Task: estimate the rev-vdW-DF2 result for C2H4 adsorbed on the Ir (100) facet.
Answer: shortest bond from adsorbate C to surface Ir 2.15 Å, C-H bond length within the adsorbate 1.10 Å and C-C bond length within the adsorbate 1.49 Å

Q: What does transition-state theory on r2SCAN+rVV10 give for the reaction Cr(CO)6 → Cr(CO)5* + CO (neutral ligand's displacement) on silanol-terminated SiO2(101) in the α-cristobalite structure, αOH = 4.9 OH/nm² (single silanols only) (1.63 nm² cell) (remark: not checked against measurements)?
A: The log10 of the rate of crossing the barrier in s⁻¹ (from the gas at 1 Torr, per free site, 100 °C) is -13.7, the log10 of the rate of crossing the barrier in s⁻¹ (from the gas at 1 Torr, per free site, 200 °C) is -10.3, the log10 of the rate of crossing the barrier in s⁻¹ (from the gas at 1 Torr, per free site, 300 °C) is -8.1, the log10 of the rate of crossing the barrier in s⁻¹ (from the gas at 1 Torr, per free site, 400 °C) is -6.5, the log10 of the rate constant of crossing the barrier in s⁻¹ (from the adsorbed state, 100 °C) is -8.5 and the log10 of the rate constant of crossing the barrier in s⁻¹ (from the adsorbed state, 200 °C) is -3.7.

Task: estimate the transition-state theory on rev-vdW-DF2//r2SCAN+rVV10 result for the reaction NH3 → NH2* + H* (dissociative adsorption) on bare (010) surface of β-Ga2O3 (1.37 nm² cell) (remark: r2SCAN+rVV10 missed its lab check on barriers).
Answer: log10 of the rate constant of crossing the barrier in s⁻¹ (from the adsorbed state, 100 °C) 3.1, log10 of the rate constant of crossing the barrier in s⁻¹ (from the adsorbed state, 200 °C) 5.1, log10 of the rate constant of crossing the barrier in s⁻¹ (from the adsorbed state, 300 °C) 6.4 and log10 of the rate constant of crossing the barrier in s⁻¹ (from the adsorbed state, 400 °C) 7.3

Task: estimate the HSE06 result for a nearest-neighbor Si_In–Vac_P pair in InP (charge +1, spin 1/2, about Cs symmetry, nucleus: P with 4 In at 2.55 to 2.57 Å, 6.27 Å from the atom with the most spin) (remark: the isotropic part lacks core polarization).
Answer: isotropic ³¹P hyperfine coupling a 29.3 MHz and axial ³¹P hyperfine coupling b (A∥ = a + 2b) 6.19 MHz

Task: estimate the r2SCAN result for a nearest-neighbor N_S–Ti_Mo pair in 2H-MoS2 (space group P63/mmc) (2H polytype, at the measured lattice, charge -1, Cs symmetry, local vibrational mode: the 4th highest of 5, mostly of atoms other than the defect's N, in a phonon gap) (remark: its lab check passed, but had no case like this).
Answer: harmonic wavenumber 273 cm-1 and harmonic wavenumber (¹⁵N in place of ¹⁴N at the defect's N) 272 cm-1

Task: estimate the DD-RSH-CAM result for the point defect Se_Sb in tetragonal ordered Ga0.5Al0.5Sb (space group P-4m2) (an ordered alloy) (remark: spin-orbit coupling matters here, and is left out; a less sure level; may be too deep; this method missed its lab check).
Answer: transition level above valence band (+1/0) 1.09 eV and transition level below conduction band (+1/0) 0.07 eV

Q: What does r2SCAN+rVV10 give for a gain peak (mostly the symmetric C-H stretch of CH3 bonded to Si) in the infrared difference spectrum (after less before, reacting groups only, field normal to the surface, 20 cm-1 line width) of the step SiMe3* → SiMe2* + Me* (earlier: SiMe3(NMe2) dissociates at its bond to NMe2) on bare aluminum (111) substrate (1.1 nm² cell) (remark: such values missed their lab check in r2SCAN+rVV10; the product may have lower forms)?
A: The harmonic wavenumber is 2986 cm-1.

Task: estimate the ωB97M-V/SMD//B3LYP-D4 result for the intermediate in the aqueous oxidation of the Ge-Si bond of GeH3-SiH3 (a cluster model of SiGe) by H2O2 with NH3 (3 further explicit waters, etchant at 1 mol/L, its parts already together, multistep oxidation; at this point: with the bond whole).
Answer: Ge-Si Wiberg bond order (bond to the leaving group) 0.91, intrinsic atomic orbital charge on the central Ge 0.14 e and intrinsic atomic orbital charge on the leaving Si 0.57 e

Q: What does DD-RSH-CAM give for the point defect Si_O in normal spinel MgAl2O4 (remark: this charge state isn't settled)?
A: The distance from the Si atom to its nearest neighbour, Al (charge -2) is 2.26 Å and the displacement of the Si atom from the lattice site (charge -2) is 0.46 Å.

Q: What does r2SCAN with half a core hole give for an O atom (neighbours Ga at 1.86 Å (which has 4 O), Ga at 1.90 Å (5 O), In at 2.28 Å (6 O), In at 2.45 Å (6 O)) in amorphous indium-gallium oxide (2:1 In:Ga) (defect-free, quenched sample 2, 1 eV broadening, energy scale calibrated to ZnO's measured peak) (remark: such values missed their lab check; a learned potential made the glass)?
A: The onset of the O K-edge absorption (where the cross-section reaches 0.25 Mb) is 532.51 eV, the centroid of the O K-edge absorption (over 528 to 548 eV) is 538.96 eV, the peak energy of the O K-edge absorption (1st of 2 peaks) is 535.7 eV and the peak energy of the O K-edge absorption (2nd of 2 peaks) is 538.5 eV.

Q: What does PBEsol on r2SCAN geometries give for Hf migration by the vacancy mechanism in RhSi (space group Pnma) (on Rh's site, paired with a vacancy of Rh, axes b < a < c) (remark: the same calculation in r2SCAN missed its lab check; may not be converged with the cell's size; an upper bound)?
A: The activation energy of diffusion at a fixed vacancy concentration is 2.47 eV.

Task: estimate the r2SCAN result for cation–anion codoped Pca2₁ HfO2 (Al on 3.12% of cation sites, H on 1.56% of anion sites) (stress-free, one quasi-random Hf31AlO63H cell, uniform polarization reversal with oxygen crossing the cation planes, through Pbcm) (remark: not checked against measurements).
Answer: switching barrier 176.1 meV per formula unit, energy of the reversed state relative to the start, with the dopants left in place 16.6 meV per formula unit and spontaneous polarization (half the charge switched along c) 72.2 μC/cm²

Task: estimate the HSE06 on r2SCAN geometries result for an O atom (bonded to 1 Ga and 2 Zn; 3.95 Å from the defect) at an O vacancy (charge +2; the missing O was bonded to 1 Ga and 3 Zn; nearest metals Zn at 2.2 Å, Ga at 2.3 Å, Zn at 2.5 Å, Zn at 2.6 Å and Ga at 3.1 Å) in amorphous In-Ga-Zn oxide (In:Ga:Zn = 1:3:6) (remark: such values missed their lab check; a learned potential made the glass; includes a lasting rearrangement of the glass).
Answer: quadrupole coupling C_Q of ¹⁷O 5.27 MHz

Task: estimate the PBE0-D3(BJ)//ωB97X-D3(BJ) result for the gas-phase formation of Ir(SiCl3)(CO)3 and SiCl4 from IrCl(CO)3 and Si2Cl6 by silylation (remark: not checked against measurements).
Answer: transition-state enthalpy at 298 K (relative to the separated reactants, singlet path, step 2 of 2) -15.2 kJ/mol

Task: estimate the DD-PBE0 on HSE06 geometries result for a nearest-neighbor Al_Hf–W_Hf pair in monoclinic HfO2 (space group P21/c) (charge -1, spin 1, about C1 symmetry, nucleus: Hf with 7 O at 2.03 to 2.26 Å, 3.57 Å from the atom with the most spin) (remark: hardly checked against measurements for such a metal; the isotropic part lacks core polarization).
Answer: isotropic ¹⁷⁷Hf hyperfine coupling a 5.47 MHz and axial ¹⁷⁷Hf hyperfine coupling b (A∥ = a + 2b) 0.28 MHz

Task: estimate the r2SCAN+rVV10 result for Pca2₁ ZrO2 with La on 6.25% and W on 3.12% of the cation sites (stress-free, one quasi-random Zr29La2WO64 cell).
Answer: mean Bader charge of W 3.12 e

Q: What does ωB97X-D3(BJ) give for the reactant complex of the gas-phase protolysis In(CH3)2F + HF → In(CH3)F2 + CH4 (singlet)?
A: The H-C distance (bond that the reaction forms) is 3.46 Å and the H-C Mayer bond order (bond that the reaction forms) is 0.00.

Task: estimate the rev-vdW-DF2 result for the reaction Ru(hfac)2(CO)2* → Ru(hfac)(CO)2* + hfac* on Ru(0001) precovered with 3.8 NH per nm² (1.59 nm² cell, hfac: hexafluoroacetylacetonate) (remark: this method missed its lab check on clean surfaces' barriers; DFT didn't follow the whole path).
Answer: activation barrier from the adsorbed reactant 0.67 eV

Q: What does r2SCAN on HSE06 geometries give for a pair made of silicon-site vanadium and a silicon vacancy defect in 4H-SiC (space group P63mc) (4H polytype, charge -1, spin 1, on the hexagonal site of Si and the quasi-cubic site of Si, about Cs symmetry, nucleus: C with 3 Si at 1.83 Å, 3.33 Å from the atom with the most spin, mean of 2 alike) (remark: in a test radical the isotropic part was over 25% off the all-electron value)?
A: The isotropic ¹³C hyperfine coupling a is 77.4 MHz and the axial ¹³C hyperfine coupling b (A∥ = a + 2b) is 22.6 MHz.

Task: estimate the r2SCAN result for interstitial O2 in a-InGaZnO with In:Ga:Zn = 5:1:6 (at a site beside a void where it rests at charge 0 as a triplet O2 molecule, with O bonded to no metal, and O bonded to Zn at 2.32 Å, Fermi level at the conduction band minimum, against O2 gas) (remark: a learned potential made the glass; not checked against measurements, and a related check on crystals missed; without dispersion; one site in one model; includes a lasting rearrangement of the glass).
Answer: formation energy (charge -2) 0.04 eV

Q: What does PBEsol at r2SCAN's lattice give for a nearest-neighbor Vac_Ge–H_i pair in α-quartz GeO2 (charge -1, C1 symmetry, local vibrational mode: the highest of 5, mainly a stretch of O-H) (remark: rough, as the stretch pulls hard on its neighbours)?
A: The harmonic wavenumber (72-site cell, one k-point) is 2208 cm-1.

Task: estimate the PBEsol on HSE06 geometries result for a nearest-neighbor Al_Ge–N_Ge pair in Ge (at the measured lattice, charge -1, spin 1/2, about Cs symmetry, nucleus: Ge with 4 Ge at 2.45 Å, 6.22 Å from the atom with the most spin) (remark: this charge is never the stable one; the isotropic part lacks core polarization).
Answer: isotropic ⁷³Ge hyperfine coupling a -12.5 MHz and axial ⁷³Ge hyperfine coupling b (A∥ = a + 2b) -0.75 MHz

Task: estimate the r2SCAN+rVV10 result for the SnSSe/PtSe2 heterobilayer (SnSSe on top, Se-Sn-S from the bottom) with the top layer slid 5/6 of the long cell diagonal from AbC CaB stacking (sites lettered from the bottom, anions in capitals, strained to a common lattice, AbC AbC is at 1/3) (remark: not checked against measurements).
Answer: energy relative to AbC AbC stacking 51.44 meV per unit cell, interlayer spacing between the facing atomic planes 3.516 Å and electrostatic potential step (vacuum above minus below) -237.8 mV

Q: What does r2SCAN-D4//ωB97X-D3(BJ) give for the gas-phase dissociative ionization e⁻ + LaCl2(OEt) → LaCl2 + OEt⁺ (rearranged) + 2 e⁻ (remark: not checked against measurements)?
A: The thermochemical threshold energy at 0 K is 11.16 eV.